Calculated properties

tetragonal Mo<sub>3</sub>GeSi<sub>2</sub> in P4/mmm, no. 123
functional: PBEsol+DMFT
largest local d moment surviving at long times in the paramagnet: 0.231 μ_B
max. instantaneous d moment: 1.772 μ_B
mass enhancement m*/m: 1.163

orthorhombic Ir<sub>2</sub>MoTi<sub>3</sub> in Cmmm, no. 65
functional: PBEsol+DMFT
largest local d moment surviving at long times in the paramagnet: 0.044 μ_B
max. instantaneous d moment: 1.706 μ_B
mass enhancement m*/m: 1.073

AgNiIn3 in P3m1
functional: PBEsol+DMFT
largest local d moment surviving at long times in the paramagnet: 0.012 μ_B
max. instantaneous d moment: 0.942 μ_B
mass enhancement m*/m: 1.111

SrPdPt2O6 in Cmmm, +3% biaxial strain in the (100) plane
functional: PBEsol+DMFT
largest local d moment surviving at long times in the paramagnet: 0.023 μ_B
max. instantaneous d moment: 0.852 μ_B

rutile NbO2 in P42/mnm, at 2.5 GPa
functional: PBEsol+DMFT
largest local d moment surviving at long times in the paramagnet: 0.156 μ_B
max. instantaneous d moment: 1.438 μ_B
mass enhancement m*/m: 1.172

Au4In7Pd in P-43m
functional: PBEsol+DMFT
largest local d moment surviving at long times in the paramagnet: 0.010 μ_B
max. instantaneous d moment: 0.641 μ_B
mass enhancement m*/m: 1.005

hexagonal Mn<sub>3</sub>Ge in P6<sub>3</sub>/mmc, no. 194, under biaxial strain of +2.4% in the (0001) plane, other dimensions fixed
functional: PBEsol+DMFT
largest local d moment surviving at long times in the paramagnet: 3.318 μ_B
max. instantaneous d moment: 3.530 μ_B

L12 Ir<sub>3</sub>Ti
functional: PBEsol+DMFT
largest local d moment surviving at long times in the paramagnet: 0.000 μ_B
max. instantaneous d moment: 1.565 μ_B
mass enhancement m*/m: 1.015

YFe2SiP in I4mm
functional: PBEsol+DMFT
largest local d moment surviving at long times in the paramagnet: 0.169 μ_B
max. instantaneous d moment: 1.663 μ_B
mass enhancement m*/m: 1.274

MgTaCo2 in P4/mmm, +0.8% biaxial strain in the (001) plane
functional: PBEsol+DMFT
largest local d moment surviving at long times in the paramagnet: 0.348 μ_B
max. instantaneous d moment: 1.436 μ_B
mass enhancement m*/m: 1.625

orthorhombic PdTl<sub>2</sub>ClBr<sub>3</sub> in Amm2, no. 38
functional: PBEsol+DMFT
largest local d moment surviving at long times in the paramagnet: 0.000 μ_B
max. instantaneous d moment: 0.803 μ_B

monoclinic W<sub>3</sub>Mo in P2/m, no. 10, lattice parameters set to TiW<sub>3</sub> values
functional: PBEsol+DMFT
largest local d moment surviving at long times in the paramagnet: 0.027 μ_B
max. instantaneous d moment: 1.719 μ_B
mass enhancement m*/m: 1.025

orthorhombic MnO in Cmc2<sub>1</sub>, no. 36, -3% equibiaxial strain in (001)
functional: PBEsol+DMFT
largest local d moment surviving at long times in the paramagnet: 4.804 μ_B
max. instantaneous d moment: 4.823 μ_B

tetragonal Pt<sub>3</sub>Cr<sub>2</sub> in I4/mmm, no. 139
functional: PBEsol+DMFT
largest local d moment surviving at long times in the paramagnet: 1.145 μ_B
max. instantaneous d moment: 2.380 μ_B
mass enhancement m*/m: 2.008

eta-Mn<sub>3</sub>N<sub>2</sub> in I4/mmm, no. 139, uniaxial [001] strain of -2.4%
functional: PBEsol+DMFT
largest local d moment surviving at long times in the paramagnet: 4.142 μ_B
max. instantaneous d moment: 4.256 μ_B

monoclinic Al<sub>2</sub>PdCuTa<sub>2</sub> in C2/m, no. 12
functional: PBEsol+DMFT
largest local d moment surviving at long times in the paramagnet: 0.025 μ_B
max. instantaneous d moment: 0.782 μ_B
mass enhancement m*/m: 1.006

hexagonal TiHf<sub>5</sub>S<sub>6</sub> in P-62m, no. 189
functional: PBEsol+DMFT
largest local d moment surviving at long times in the paramagnet: 0.028 μ_B
max. instantaneous d moment: 1.577 μ_B
mass enhancement m*/m: 1.044

monoclinic V<sub>2</sub>MgI<sub>6</sub> in C2/m, no. 12
functional: PBEsol+DMFT
largest local d moment surviving at long times in the paramagnet: 3.023 μ_B
max. instantaneous d moment: 3.115 μ_B

cubic RhGe<sub>2</sub> in Fm-3m, no. 225
functional: PBEsol+DMFT
largest local d moment surviving at long times in the paramagnet: 0.039 μ_B
max. instantaneous d moment: 1.152 μ_B
mass enhancement m*/m: 1.023

CuBC4N4 in P-43m, -1.5% uniaxial strain along [001]
functional: PBEsol+DMFT
largest local d moment surviving at long times in the paramagnet: 0.002 μ_B
max. instantaneous d moment: 0.349 μ_B

orthorhombic Ni<sub>5</sub>Co in Cmmm, no. 65
functional: PBEsol+DMFT
largest local d moment surviving at long times in the paramagnet: 1.372 μ_B
max. instantaneous d moment: 1.782 μ_B
mass enhancement m*/m: 2.684

cubic AuCo<sub>7</sub> in Fm-3m, no. 225
functional: PBEsol+DMFT
largest local d moment surviving at long times in the paramagnet: 1.132 μ_B
max. instantaneous d moment: 1.748 μ_B
mass enhancement m*/m: 3.128

cubic AlZnRh<sub>2</sub> in Fm-3m, no. 225, uniaxial [001] strain of -1%
functional: PBEsol+DMFT
largest local d moment surviving at long times in the paramagnet: 0.040 μ_B
max. instantaneous d moment: 1.098 μ_B
mass enhancement m*/m: 1.103

tetragonal PdCoZr<sub>4</sub> in P4/mmm, no. 123
functional: PBEsol+DMFT
largest local d moment surviving at long times in the paramagnet: 0.549 μ_B
max. instantaneous d moment: 1.515 μ_B
mass enhancement m*/m: 1.342